P2O5-SiO2 glass with an atomic ratio Si:P of 8:1 (model composition Si32P4O74), reaction P=O + HCl → P(Cl)-OH of one molecule with one P=O bond, at one 1.45 Å bond picked for a low transition state and for a low product, with the attacked P bonded to 4 O, and the double bond's O to 1 P; r2SCAN+rVV10 (remark: this method missed its lab check on reaction energies; the glass is a bond-switching model); free energy of reaction (each gas at 1 bar, 25 °C): 1.25 eV; free energy of reaction (each gas at 1 bar, 400 °C): 1.86 eV; free energy of reaction (each gas at 1 bar, 900 °C): 2.66 eV
amorphous GeS2 network, reaction Ge-S + NH3 → Ge-NH2 + H-S of one molecule with one Ge-S bond, at one 2.23 Å bond picked as typical, with the attacked Ge bonded to 4 S, and the leaving S to 2 Ge at an angle of 109° to the bond; r2SCAN+rVV10 (remark: this method missed its lab check on reaction energies; a learned potential made the glass; other bonds change too); free energy of reaction (each gas at 1 bar, 25 °C): 0.98 eV; free energy of reaction (each gas at 1 bar, 400 °C): 1.61 eV; free energy of reaction (each gas at 1 bar, 900 °C): 2.39 eV
amorphous InGaZnO4, reaction Ga-O + NH3 → Ga-NH2 + H-O of one molecule with one Ga-O bond, at one 1.84 Å bond picked as typical, with the attacked Ga bonded to 4 O, and the leaving O to 2 Ga and 1 Zn at angles of 118° and 122° to the bond; r2SCAN+rVV10 (remark: this method missed its lab check on reaction energies; a learned potential made the glass; other bonds change too; the search is unsure in glasses with a metal; the attacked bond doesn't fully break); free energy of reaction (each gas at 1 bar, 25 °C): 2.57 eV; free energy of reaction (each gas at 1 bar, 400 °C): 3.21 eV; free energy of reaction (each gas at 1 bar, 900 °C): 4.02 eV